Calculated properties

| Formula | Space group | System | Method | Electron affinity (EA) [eV] |
|---|---|---|---|---|
| NaMgF3 | Pnma | (001) surface, 5.4 Å film | LDA | 2.64 |
| trigonal MgHgSe<sub>2</sub> | No. 156 | (11-20) facet, 6.4 Å film | LDA | 4.32 |